DFT results

CdI2-type MgI2 (P-3m1, #164), two-dimensional crystal, 1-layer
functional: LDA
electron affinity: 2.9 eV

monoclinic Si2GeN4 (P2_1/m, #11), (010) surface, 7.4-Å-thick slab
functional: PBEsol
electron affinity: 4.8 eV

AlBN2 (P3m1), (11-20) surface, 10.0 Å film
functional: HSEsol
electron affinity: 2.1 eV

rhombohedral Pb2SSe (R-3m, #166), (11-20) surface, 8.5-Å-thick slab
functional: HSE06@PBE
electron affinity: 3.3 eV

tetragonal Sn2PbBaO6 (I-42m, #121), (100) surface, 8.8-Å-thick slab
functional: PBE
electron affinity: 4.7 eV

orthorhombic As2O3 (Fdd2, #43), two-dimensional crystal, 2L
functional: r2SCAN+D3(BJ)
electron affinity: 2.0 eV

defect stannite Ga2ZnS4, (101) surface, 9.3-Å-thick slab
functional: HSE06@PBE
electron affinity: 3.9 eV

GeSb2Se4, sheet
functional: r2SCAN+rVV10
remark: doubtful
electron affinity: 4.7 eV

trigonal ZnMgSSe (P3m1, #156), (11-20) surface, 10.1-Å-thick slab
functional: PBE
electron affinity: 3.6 eV

HfO2, (001) film, about 8 Å thick
functional: LDA
electron affinity: 2.2 eV

antifluorite Na2Se (Fm-3m), (110) surface, 19.3 Å film
functional: r²SCAN
electron affinity: 2.3 eV

Sb2Te3 (R-3m), sheet, 1 layer
functional: LDA
electron affinity: 4.2 eV

hexagonal SiC (P-6m2, #187), (11-20) surface, 7.7-Å-thick slab
functional: PBE
electron affinity: 4.3 eV
experiment: SiC (4H, P63mc): electron affinity = 3.2 eV

trigonal Al2PSb (P3m1, #156), (11-20) surface, 6.1-Å-thick slab
functional: HSEsol
electron affinity: 4.5 eV

CsInO2 (P63/mmc), (11-20) surface, 8.5 Å film
functional: LAK
electron affinity: 1.6 eV

trigonal SnPb2SeTe2 (P-3m1, #164), (10-10) surface, 11.8-Å-thick slab
functional: LDA
electron affinity: 4.3 eV

monoclinic V2MgO6 (C2/m, #12), (010) surface, 3.5-Å-thick slab
functional: BLYP
electron affinity: 4.7 eV

TiO2, slab cut parallel to the (001) plane, thickness: approx. 9 Å
functional: r²SCAN
electron affinity: 3.9 eV

SnGeSSe, two-dimensional crystal
functional: HSE06
remark: doubtful: the step to a band edge, which was taken from another method's bands, may not hold here
electron affinity: 3.1 eV

wurtzite AlAs (P6_3mc, #186), (10-10) surface, 13.9-Å-thick slab
functional: HSE06
electron affinity: 3.6 eV
experiment: AlAs (zincblende, F-43m): electron affinity = 3.5 eV (298 K)

beta-GaInO3, (100) surface, 12.7-Å-thick slab
functional: LDA
electron affinity: 5.3 eV

chalcopyrite GaAgS2, (110) surface, 4.0-Å-thick slab
functional: PBEsol
electron affinity: 3.8 eV

GeSe2 (Fdd2), (010) surface, 10.1 Å film
functional: r²SCAN
electron affinity: 4.8 eV

alpha-PbF2 (Pnma, #62), (001) surface, 15.3-Å-thick slab
functional: LDA
electron affinity: 2.2 eV

β-GaN, (110) surface, 9.6-Å-thick slab
functional: PBE+D3(BJ)
electron affinity: 4.3 eV
experiment: GaN (P63mc): electron affinity = 4 eV

diamond cubic Sn, (001) surface, H-terminated 9.8 Å slab
functional: PBE
electron affinity: 4.2 eV

monoclinic GeSiO4 (P2_1/c, #14), (010) surface, 8.7-Å-thick slab
functional: PW91
electron affinity: 5.6 eV

orthorhombic Cd3SeTe2 (Imm2, #44), (010) surface, 6.7-Å-thick slab
functional: HSE06@PBE
electron affinity: 3.7 eV

tetragonal Mg4SiGe (P4/mmm, #123), (101) surface, 3.6-Å-thick slab
functional: PBE
electron affinity: 2.9 eV

rhombohedral Tl2O (R-3m, #166), two-dimensional crystal, 1-layer
functional: r²SCAN
electron affinity: 3.8 eV

monoclinic BaSeO3 (P2_1/m, #11), (010) surface, 5.6-Å-thick slab
functional: HSE06@PBE
electron affinity: 1.5 eV

monoclinic Sb2AsS2 (C2/m, #12), (110) surface, 7.3-Å-thick slab
functional: revPBE+D3(BJ)
electron affinity: 4.2 eV